Relaxed structures from a DFT study of interstitial H near the interface of nitrided SiO2 on the polar faces of 4H-SiC

They can include metastable forms and reference structures, such as a clean host or a free molecule. Learned potentials proposed many of the starting structures, and made any amorphous part.

A periodic cell (C166H7N26O124Si244, charge -1), relaxed in HSE06:
567
Lattice="10.6704 11.089 0 -11.524 11.089 0 -0.4669 -0.38 26.8402" pbc="T T T"
C -3.519 11.784 0.566
C 7.568 11.802 0.574
C 0.212 7.947 0.706
C 1.624 13.142 0.741
C -9.487 13.157 0.712
C 2.87 18.38 0.714
C -0.211 19.04 0.701
C -0.966 2.946 0.828
C -4.756 6.521 0.771
C 6.383 6.734 0.824
C 3.311 7.294 0.757
C -1.37 14.024 0.827
Si -5.635 15.943 0.789
C 1.221 5.071 0.898
N -2.712 8.789 0.917
N 8.404 8.828 0.931
N -5.681 9.574 0.895
N 5.412 9.597 0.924
N -0.537 10.97 0.931
N 10.56 10.985 0.929
N -6.5 12.485 0.941
N -7.363 15.387 0.932
C 0.797 16.152 0.897
N -1.842 5.828 1.035
N 2.465 10.249 0.978
N -8.633 10.26 0.966
N 4.59 12.478 0.964
N -4.361 14.679 0.964
N 6.675 14.706 1.006
N 3.774 15.379 1.008
N -2.269 16.931 1.04
Si -6.063 7.864 1.306
Si -1.04 9.29 1.325
Si -3.982 10.015 1.28
Si 7.114 10.024 1.297
Si -1.781 12.224 1.335
Si 9.313 12.231 1.337
Si 1.576 19.649 1.347
Si -1.459 20.395 1.327
Si 0.776 3.342 1.44
Si -3.043 7.081 1.424
Si 5.043 7.891 1.384
Si 2.008 8.549 1.369
Si -6.943 10.78 1.383
Si 4.149 10.77 1.408
Si -9.932 11.428 1.38
Si 1.165 11.41 1.395
Si -4.819 13.018 1.368
Si 6.264 13.001 1.384
Si -7.748 13.712 1.363
Si 3.344 13.683 1.397
Si 0.354 14.42 1.449
Si -2.315 4.143 1.462
Si 2.966 5.516 1.458
Si -0.15 6.253 1.494
Si -2.738 15.23 1.455
Si 5.422 15.874 1.467
Si 2.525 16.611 1.458
Si -0.584 17.346 1.495
Si -3.462 18.208 1.46
C -6.097 7.783 3.218
C -0.966 9.245 3.234
C -3.961 10.039 3.205
C 7.138 10.043 3.22
C -1.831 12.228 3.235
C 9.265 12.231 3.237
C -5.652 15.952 3.249
C 1.576 19.596 3.244
C -1.38 20.34 3.237
C 0.754 3.341 3.308
C -2.259 4.096 3.325
C 2.893 5.571 3.32
C -0.113 6.296 3.343
C -3.114 7.064 3.298
C 4.984 7.808 3.268
C 1.994 8.508 3.262
C -6.944 10.748 3.266
C 4.144 10.748 3.29
C -9.931 11.482 3.267
C 1.159 11.474 3.28
C -4.801 12.961 3.252
C 6.291 12.954 3.271
C -7.8 13.701 3.257
C 3.293 13.69 3.289
C 0.331 14.429 3.315
C -2.678 15.188 3.317
C 5.436 15.926 3.329
C 2.464 16.662 3.321
C -0.535 17.388 3.344
C -3.52 18.169 3.321
Si 0.311 1.615 3.897
Si 2.469 3.842 3.92
Si -0.539 4.568 3.937
Si -3.534 5.337 3.94
Si 4.626 6.049 3.889
Si 1.605 6.79 3.925
Si -1.402 7.545 3.922
Si -4.392 8.31 3.874
Si 6.705 8.306 3.89
Si -7.379 9.021 3.874
Si 3.709 9.019 3.906
Si 0.726 9.744 3.896
Si -2.254 10.496 3.861
Si 8.848 10.494 3.866
Si 5.855 11.238 3.905
Si -5.238 11.253 3.886
Si -8.22 11.985 3.895
Si 2.865 11.969 3.919
Si -0.121 12.702 3.902
Si 7.989 13.449 3.91
Si -3.111 13.458 3.896
Si 5.007 14.187 3.92
Si -6.073 14.254 3.851
Si 2.033 14.927 3.934
Si -0.973 15.659 3.936
Si -3.999 16.423 3.897
Si 4.163 17.163 3.924
Si 1.172 17.887 3.924
Si -1.823 18.638 3.933
Si 0.309 20.842 3.887
C 0.306 1.615 5.789
C 2.453 3.842 5.805
C -0.543 4.576 5.815
C -3.535 5.332 5.818
C 4.584 6.075 5.8
C 1.592 6.8 5.814
C -1.406 7.545 5.807
C -4.397 8.291 5.781
C 6.702 8.294 5.794
C -7.38 9.014 5.781
C 3.709 9.019 5.805
C 0.729 9.745 5.791
C -2.257 10.488 5.766
C 8.844 10.488 5.771
C -5.242 11.237 5.787
C 5.854 11.235 5.804
C -8.226 11.975 5.79
C 2.867 11.973 5.81
C -0.122 12.705 5.793
C -3.105 13.45 5.79
C 7.991 13.447 5.8
C -6.085 14.195 5.773
C 5.011 14.19 5.807
C 2.027 14.932 5.815
C -0.966 15.667 5.815
C -3.956 16.425 5.803
C 4.16 17.161 5.809
C 1.169 17.89 5.813
C -1.823 18.638 5.815
C 0.31 20.836 5.784
Si 0.746 3.343 6.411
Si -2.257 4.091 6.413
Si 2.889 5.573 6.413
Si -0.121 6.311 6.415
Si -3.114 7.058 6.425
Si -6.098 7.794 6.422
Si 4.997 7.787 6.422
Si 2.01 8.52 6.435
Si -0.977 9.266 6.418
Si -3.965 10.01 6.407
Si 7.135 10.005 6.418
Si -6.949 10.742 6.41
Si 4.144 10.738 6.429
Si -9.932 11.47 6.399
Si 1.157 11.467 6.408
Si -1.832 12.209 6.396
Si 9.271 12.205 6.401
Si -4.817 12.967 6.404
Si 6.286 12.955 6.428
Si -7.78 13.703 6.401
Si 3.306 13.698 6.423
Si 0.313 14.433 6.416
Si -2.69 15.187 6.402
Si -5.665 15.924 6.403
Si 5.431 15.921 6.431
Si 2.455 16.661 6.423
Si -0.548 17.401 6.418
Si -3.539 18.141 6.419
Si 1.589 19.612 6.427
Si -1.397 20.356 6.42
C -1.403 1.111 8.28
C 0.74 3.344 8.294
C -2.266 4.096 8.286
C -5.245 4.828 8.319
C 2.882 5.569 8.296
C -0.131 6.316 8.293
C -3.113 7.052 8.318
C -6.101 7.784 8.314
C 4.996 7.785 8.317
C -9.087 8.518 8.325
C 2.007 8.518 8.332
C -0.976 9.267 8.312
C -3.967 10.001 8.302
C 7.131 10.002 8.312
C -6.954 10.734 8.309
C 4.143 10.735 8.324
C -9.935 11.461 8.28
C 1.16 11.46 8.288
C -1.831 12.199 8.276
C -4.814 12.96 8.301
C 6.284 12.959 8.317
C -7.785 13.7 8.285
C 3.311 13.7 8.301
C 0.314 14.432 8.298
C -2.692 15.185 8.279
C -5.671 15.918 8.305
C 2.456 16.658 8.302
C -0.554 17.404 8.294
C -3.538 18.141 8.317
C -1.399 20.357 8.313
Si -1 2.844 8.866
Si -3.962 3.599 8.94
Si 1.17 5.103 8.887
Si -1.825 5.811 8.934
Si -4.822 6.554 8.946
Si -2.682 8.779 8.938
Si -5.674 9.502 8.941
Si 5.424 9.499 8.949
Si -8.663 10.242 8.95
Si -11.635 10.991 8.934
Si -0.541 10.99 8.935
Si -3.536 11.727 8.926
Si 7.564 11.724 8.938
Si -6.522 12.464 8.929
Si 4.575 12.462 8.945
Si -9.482 13.175 8.88
Si 1.612 13.173 8.889
Si -1.43 13.934 8.863
Si -4.39 14.69 8.926
Si -7.373 15.423 8.938
Si 0.741 16.191 8.891
Si -2.253 16.899 8.93
Si -5.248 17.639 8.939
Si -3.107 19.866 8.94
Si -7.806 7.286 8.957
Si 3.293 7.284 8.956
Si 0.294 8.027 8.954
Si 2.433 10.241 8.958
Si 3.721 15.423 8.952
Si -0.131 19.117 8.952
C -1.011 2.84 10.715
C 1.167 5.113 10.749
C -9.477 13.16 10.742
C 1.622 13.16 10.749
C -1.438 13.928 10.713
C -3.957 3.603 10.834
C -1.824 5.805 10.835
C -4.821 6.549 10.842
C -2.68 8.783 10.831
C -5.681 9.486 10.841
C 5.415 9.487 10.849
C -11.632 10.996 10.839
C -0.534 10.997 10.84
C -3.534 11.726 10.824
C 7.563 11.727 10.834
C -6.53 12.458 10.825
C 4.568 12.46 10.839
C -4.384 14.691 10.823
C -7.375 15.422 10.849
C 0.741 16.201 10.752
C -2.25 16.893 10.833
C -5.247 17.637 10.837
C -3.108 19.872 10.834
C -7.816 7.275 10.864
C 3.281 7.274 10.863
C 0.28 8.022 10.861
C -8.674 10.232 10.861
C 2.425 10.233 10.868
C 3.722 15.423 10.86
C -0.147 19.11 10.861
Si 0.734 3.339 11.136
Si 0.306 14.427 11.139
Si -1.387 1.149 11.434
Si -2.229 4.068 11.438
Si -3.105 7.053 11.432
Si -3.975 10.004 11.443
Si -6.956 10.728 11.448
Si -1.815 12.237 11.431
Si -4.823 12.966 11.427
Si 6.275 12.967 11.441
Si -7.818 13.694 11.447
Si -2.658 15.156 11.431
Si -3.533 18.14 11.43
Si -5.231 4.827 11.479
Si 2.846 5.544 11.483
Si -0.12 6.28 11.486
Si -6.111 7.756 11.491
Si 4.988 7.753 11.489
Si -9.113 8.499 11.483
Si 1.986 8.498 11.482
Si -0.978 9.285 11.472
Si 7.12 10.003 11.452
Si 4.141 10.73 11.46
Si -9.935 11.487 11.494
Si 1.164 11.488 11.5
Si 3.279 13.694 11.461
Si -5.658 15.914 11.468
Si 2.419 16.634 11.489
Si -0.548 17.369 11.485
Si -1.406 20.373 11.473
C 0.732 3.331 12.86
C 0.306 14.42 12.863
C -1.371 1.174 13.334
C -3.098 7.063 13.297
C -3.986 10.01 13.327
C 7.108 10.012 13.338
C -6.962 10.709 13.336
C 4.136 10.714 13.35
C -1.798 12.263 13.331
C -4.84 12.974 13.295
C 6.257 12.977 13.31
C -3.528 18.148 13.295
C -2.194 4.053 13.358
C -5.192 4.835 13.394
C 2.822 5.503 13.421
C -0.131 6.255 13.441
C -6.131 7.723 13.415
C 4.967 7.72 13.412
C -9.134 8.485 13.37
C 1.966 8.487 13.367
C -0.986 9.317 13.381
C -7.838 13.703 13.354
C 3.26 13.705 13.37
C -2.623 15.139 13.352
C -5.62 15.92 13.383
C 2.396 16.593 13.426
C -0.559 17.341 13.438
C -1.416 20.402 13.384
C -9.938 11.505 13.48
C 1.163 11.51 13.488
Si 0.358 1.843 13.883
Si -2.691 2.36 13.924
Si 2.211 3.737 13.872
Si -0.373 4.385 13.891
Si -3.433 5.337 13.92
Si -7.419 8.983 13.925
Si 3.683 8.983 13.921
Si -2.296 10.557 13.937
Si 8.801 10.556 13.939
Si -5.268 11.248 13.92
Si 5.826 11.253 13.94
Si -0.071 12.932 13.885
Si -3.121 13.446 13.918
Si 1.781 14.827 13.879
Si -0.804 15.472 13.889
Si -3.864 16.421 13.913
Si 4.55 5.958 14.047
Si -1.421 7.589 13.954
Si -4.399 8.268 13.961
Si 6.698 8.265 13.963
Si -8.195 11.977 13.974
Si 2.906 11.98 13.999
Si -6.104 14.214 13.971
Si 4.993 14.219 13.988
Si -1.852 18.671 13.952
Si -6.548 5.962 14.054
Si 1.565 6.735 14.074
Si -10.384 9.743 14.064
Si 0.717 9.747 14.06
Si 1.134 17.82 14.077
C 0.737 3.301 15.173
C 0.304 14.391 15.176
H -4.383 8.271 15.441
H 6.712 8.262 15.443
O -3.146 5.471 15.532
O -7.625 8.937 15.548
O 3.484 8.941 15.543
O -3.582 16.543 15.528
O -2.711 2.188 15.564
O -2.55 10.738 15.573
O 8.547 10.739 15.573
O -7.895 12.05 15.593
O 3.21 12.061 15.623
O -3.145 13.274 15.557
O 4.544 5.656 15.686
N -1.599 7.795 15.668
N -5.225 11.487 15.659
N 5.869 11.504 15.683
N -6.149 14.178 15.731
N 4.943 14.193 15.75
O 4.116 16.759 15.695
N -2.03 18.862 15.666
N 0.736 9.433 15.805
N 0.299 20.51 15.811
N 1.626 6.8 15.852
N 1.191 17.877 15.857
Si -3.613 11.838 16.18
Si 7.491 11.841 16.184
Si -6.474 12.534 16.244
H 0.724 3.272 16.261
Si -8.979 8.429 16.282
Si 2.127 8.441 16.275
Si 4.624 12.556 16.285
H 0.288 14.363 16.263
Si -2.117 6.339 16.427
Si -2.552 17.407 16.425
O -0.747 5.457 16.684
Si -0.618 8.793 16.693
Si -6.52 15.56 16.719
Si 4.582 15.58 16.732
O -1.181 16.531 16.69
Si -1.055 19.856 16.693
Si 0.601 6.266 17.162
Si 0.168 17.337 17.172
O -4.973 5.168 17.704
O 0.019 7.689 17.709
O -5.425 16.245 17.713
O -3.325 17.842 17.747
O -0.409 18.762 17.717
O -2.886 6.776 17.751
O -8.528 8.407 17.811
O 2.584 8.435 17.801
O -1.283 9.726 17.834
O -3.642 11.945 17.761
O 7.485 11.933 17.765
O -6.655 12.539 17.848
O -7.617 14.971 17.803
O 3.499 15.015 17.844
O -1.762 20.761 17.83
O 4.466 12.601 17.901
Si -4.226 6.337 18.527
Si -4.67 17.419 18.523
O 1.139 5.67 18.593
O 0.703 16.724 18.6
O -5.155 7.65 18.711
O 5.934 7.652 18.698
Si -7.561 13.604 18.684
O 0.23 0.638 18.835
Si 3.57 13.669 18.758
O -0.166 11.785 18.89
O -9.052 13.034 18.906
O 2.085 13.082 18.982
Si -1.088 10.491 19.241
Si -1.54 21.532 19.228
Si -8.665 8.825 19.348
Si 2.447 8.866 19.334
O -5.091 10.311 19.304
O 5.997 10.314 19.298
O 2.054 10.431 19.346
Si -3.93 11.448 19.262
Si 7.173 11.433 19.257
O -9.076 10.388 19.363
Si -9.842 11.804 19.551
Si 1.293 11.837 19.596
Si -5.592 8.82 19.744
Si 5.509 8.819 19.741
O -2.549 10.817 19.765
O 8.534 10.778 19.782
O -3.664 5.783 19.929
O -4.111 16.892 19.936
Si 0.647 6.405 19.998
O 1.383 7.87 20.047
O -7.184 8.758 19.978
O 3.918 8.768 19.983
Si 0.226 17.424 20.027
O -0.986 6.194 20.099
O -4.154 12.779 20.142
O 6.967 12.773 20.127
O -6.881 13.733 20.122
O -1.408 17.219 20.122
O 0.971 18.89 20.078
O 4.202 13.861 20.223
O -0.39 9.841 20.591
O -0.826 20.893 20.575
Si -2.3 5.461 20.738
O -2.176 3.83 20.811
Si -2.765 16.575 20.776
O -2.737 14.949 20.932
O 6.196 8.448 21.145
O -4.921 8.449 21.155
O -10.127 11.945 21.15
O 1.038 11.934 21.204
Si -3.183 2.659 21.32
O 1.163 5.739 21.372
Si -3.733 13.746 21.382
O 0.74 16.723 21.399
Si -6.523 13.489 21.669
Si 4.707 13.677 21.744
Si -10.891 10.672 21.833
Si 0.214 10.684 21.867
O -5.156 14.339 21.929
O 6.129 14.442 21.884
O -6.101 11.99 22.143
O -2.529 6.002 22.233
O 7.656 10.319 22.209
O -3.453 10.352 22.166
O 5.024 12.142 22.175
O -2.957 17.232 22.228
O -2.469 1.776 22.476
Si 6.603 9.148 22.526
Si -4.463 9.154 22.516
O -2.977 12.878 22.523
O -7.888 13.772 22.475
O -0.56 0.043 22.794
O -9.82 9.921 22.79
O 1.234 9.885 22.845
O -0.999 11.196 22.778
O 3.57 14.19 22.751
Si 1.227 5.722 22.98
Si -2.568 11.39 23.017
Si 8.549 11.378 23.023
Si 0.848 16.823 23.006
O 1.548 4.177 23.308
O -5.712 9.737 23.347
O 5.333 9.792 23.274
O -3.709 8.075 23.396
Si -3.361 6.521 23.496
O 2.348 6.745 23.527
O 7.235 8.052 23.48
O 1.399 15.408 23.527
Si -3.816 17.615 23.525
O 1.905 17.951 23.461
Si -6.216 11.244 23.581
Si 4.866 11.304 23.552
Si 2.927 3.452 23.697
O -4.713 5.654 23.692
O -5.054 16.611 23.694
O -0.122 6.136 23.758
O -0.53 17.172 23.764
O 3.304 11.269 23.863
O 3.979 4.61 23.972
O -7.764 11.218 23.958
Si 2.755 14.714 24.034
Si -9.072 10.32 24.182
Si 2.086 10.273 24.181
O -2.906 11.052 24.578
O 8.192 11.102 24.591
O -6.529 7.284 24.676
Si -6.342 16.487 24.655
Si -5.82 5.834 24.844
O -2.477 6.47 24.826
O 4.646 6.956 24.802
Si 3.074 7.369 24.822
Si -8.125 7.476 24.801
O 2.727 8.945 24.834
O -5.355 11.942 24.78
O 5.715 11.937 24.797
O 3.753 15.741 24.783
O -2.895 17.579 24.836
O -8.597 8.991 24.939
O -8.981 13.596 24.95
Si -0.976 6.036 25.128
O -10.034 11.185 25.138
O 2.233 13.576 25.056
Si -1.399 17.108 25.132
O -0.104 2.099 25.233
O 1.16 11.141 25.189
O -0.445 13.192 25.242
O -2.84 2.368 25.374
O -3.197 13.409 25.353
O -1.087 4.45 25.49
Si -3.901 11.931 25.532
Si 7.173 11.952 25.539
O -1.513 15.522 25.49
Si 1.389 1.623 25.678
Si 1.034 12.683 25.705
Si -1.373 2.9 25.851
Si -1.751 13.961 25.85
O -6.006 15.627 25.946
O -0.728 18.217 26.148
O -5.009 5.861 26.23
O 2.533 6.703 26.2
O -0.314 7.141 26.151
O 2.126 17.764 26.154
H 0.804 4.7 26.65
H 6.034 6.631 26.615
H 0.375 15.777 26.649
